Simulation summary

Ba3Cr2S6 (space group I4/mmm)
functional: PET-OMat-S (machine-learned potential)
bulk modulus: 50 GPa